Simulation summary

| Formula | Case | Functional | Remark | Computed E_gap (thin slab, incl. surface states, before reaction) [eV] | Highest occupied level of the slab relative to the vacuum level before reaction [eV] | Lowest unoccupied level of the slab relative to the vacuum level before reaction [eV] | Computed thin-slab band gap including surface states after the reaction step and removal of any gaseous product [eV] | Vacuum-aligned highest occupied level of the product slab, free of gaseous products [eV] | E_LUMO of the reacted slab (E_vac = 0, any gas product removed) [eV] |
|---|---|---|---|---|---|---|---|---|---|
| (2×1)-reconstructed Si(100) surface with one NH2/H pair on every dimer and all NH2 on the same side of the row | etch step (*Si)2(*SiH)Si(NH2) + H2O(g) → (*Si)2(*SiH)Si(OH) + NH3(g) (H2O replacing NH2), A_cell = 1.18 nm² | HSE06-D3(BJ)//r2SCAN+rVV10 | its k-points omit Γ, so the gap may be too wide | 1.96 | -4.84 | -2.87 | 1.97 | -4.95 | -2.98 |
| OH/NH-terminated β-Si3N4(0001) (6.0 OH/nm², 6.0 NH/nm²) | etch step (*N)2SiF2 + HF(g) + NH3(g) → (*N)SiF3 + *NH + NH3(g) (HF breaking the Si-N back bond, with NH3 as the proton's relay; once the site has reacted with 1 HF; the site also has a dative bond to *NH2), A_cell = 1.50 nm² | HSE06-D3(BJ)//r2SCAN+rVV10 | one edge is a state of the slab's back; the surface is metastable, as it has a lower form | 5.03 | -7.04 | -2.01 | 5.00 | -6.85 | -1.85 |